Simulation summary

compound  symmetry  case  functional  remark  result
TlCs  Fddd  (010) surface plane, outermost layer TlCs, subsurface Cs4Tl4  DFT (r2SCAN)  -  work function 2.0 eV
Si0.109Ge0.891  Fd-3m  random alloy  hybrid DFT (HSE06)  -  theoretical band gap 0.9 eV
ZnBa₂Sb₂  Ibam  point defect C_Sb, Δμ at the growth limit of lowest defect ΔHf  r²SCAN+rVV10 with HSE06 band edges  further charges may be stable  formation energy with Fermi level in mid gap 3.84 eV
AgBF₄  Pnma  (100) surface plane, outermost layer F, subsurface 2 F (out of 3 F), B, F (out of 3 F), Ag and F, from the bulk band edges  hybrid DFT (HSE06)  -  electron affinity 5.1 eV
Al₈Mn₄Tb  I4/mmm  (101) surface plane, outermost layer half a plane of Al, subsurface Al and Mn₂Al₂  DFT (r2SCAN)  -  work function 4.3 eV
alpha-PbO2-type SnO₂  -  point defect N_O  r²SCAN with HSE06 band edges  -  emission width at 300 K (hole capture at charge -1) 0.61 eV
bixbyite In₂O₃  Ia3̄  v_O-v_In  hybrid DFT (HSE06)  -  binding energy (positive if they attract) (Fermi level at the conduction band's bottom) 3.04 eV; binding energy (positive if they attract) (between neutral defects) 3.38 eV
Zn₁₀LaSr  Pmmm  (011) surface plane, outermost layer half a plane of Zn, subsurface 4 Zn and, on the other side, outermost layer half a plane of Zn, subsurface SrLaZn₂  DFT (r2SCAN)  -  mean surface energy 1.10 J/m²; mean tensile surface stress averaged over directions 0.5 N/m
Na4CoO4  P-1  (10-1) surface, ending in Na over NaO  r²SCAN+U  -  tensile surface stress averaged over directions 0.2 N/m
sinoite (Si₂ON₂)  -  point defect C_Si, Δμ at the growth limit of lowest defect ΔHf  r²SCAN with HSE06 band edges  -  formation energy with Fermi level in mid gap 4.51 eV
La2ZnIrO6  P21/c  (11-3) surface, ending in O over 3 O  DFT (r2SCAN)  -  theoretical gap at face 0.17 eV
TiBa₂S₄  P2₁/m  point defect La_Ba, 2e Wyckoff site, (x, y, z) = (0.21, 0.25, 0.04)  r²SCAN+rVV10 with HSE06 band edges  further charges may be stable  emission width at 300 K (hole capture at charge 0) 0.39 eV
zinc blende GaP  -  Au interstitial migration, charge state +1  DFT (r2SCAN)  -  migration barrier (in all three dimensions) 0.51 eV
ZnCd₂Te₃  Cc  point defect Te_Cd, Wyckoff position 4a (0.0, 0.25, 0.5)  r²SCAN+rVV10 with HSE06 band edges  -  emission width at 300 K (electron capture at charge +1) 0.34 eV
wurtz-stannite CdAg₂SiS₄  -  (120) surface plane, outermost layer Ag, subsurface S, Cd (out of CdS), S (out of CdS) and S  DFT (r2SCAN)  -  outer atoms move out from slab middle (Ag) -0.49 Å
AuSnF6  P-1  -  hybrid DFT (HSE06)  -  theoretical layer band gap 3.08 eV
Ag3Cu3P2S8  P1  interstitial Ag, in the growth that favours it most  r²SCAN with HSE06 band edges  further charges may be stable  formation energy with Fermi level in mid gap 1.48 eV
tau4-Al₃FeSi₂  Pbcn  (001) surface plane, outermost layer half a plane of Al, subsurface Al and Si  DFT (r2SCAN)  -  tensile surface stress averaged over directions 1.6 N/m
Na3ScF6  P21/c  (001) surface, ending in NaF over F, from the bulk band edges  DFT (r2SCAN)  -  ionization energy 8.2 eV
WAcTmO₆  P312  point defect Mg_Ac  r²SCAN with HSE06 band edges  -  unpaired electrons (charge +2) 1; unpaired electrons (charge +1) 0.00; unpaired electrons (charge 0) 1; unpaired electrons (charge -1) 0.00
Fe6Ge2B  P-62m  (0001) surface, ending in Fe3B over Fe3Ge2 and, on the other side, ending in Fe3Ge2 over Fe3B  DFT (r2SCAN)  -  mean surface energy 2.07 J/m²; mean tensile surface stress averaged over directions 0.5 N/m
HgRbSbSe₃  P2₁/c  (001) surface plane, outermost layer Hg, subsurface Se, from the bulk band edges  r²SCAN+rVV10  -  ionization energy 4.5 eV
quartz-type GeO₂  -  v_O-Hf_Ge  PBE0  -  transition level above valence band (+2/0) 3.69 eV
InPO4·2H2O  P21/c  (11-1) surface, ending in half a plane of H over H (out of O2H), 2 O (out of O2H), half a plane of H and 3 O, from the bulk band edges  DFT (r2SCAN)  -  electron affinity 3.1 eV